{"compound": "monoclinic hafnium(IV) oxide", "system": "Si-Cu pair (Si_Hf–Cu_i), charge -1, atom: Cu with 5 O at 2.04 to 2.42 Å, 1 Si at 2.16 Å and 3 Hf at 2.73 to 2.80 Å, part of the defect", "method": "r2SCAN ΔSCF", "remark": "such values missed their lab check, which had only other elements", "core-level Cu 2p binding-energy shift (relative to Cu on Hf's site at charge -3) [eV]": 1.62, "initial-state part of the Cu 2p shift (relative to Cu on Hf's site at charge -3) [eV]": 2.12, "final-state (screening) part of the Cu 2p shift (relative to Cu on Hf's site at charge -3) [eV]": -0.50}
{"compound": "cuprite (red copper oxide)", "system": "Mg-Mg pair (Mg_Cu–Mg_Cu), charge +2, atom: Cu with 2 O at 2.05 to 2.08 Å and 4 Cu at 2.31 to 2.55 Å, part of the defect", "method": "PBEsol ΔSCF on r2SCAN geometries", "remark": "such values missed their lab check, which had only other elements", "core-level Cu 2p binding-energy shift (relative to the perfect crystal) [eV]": 0.88}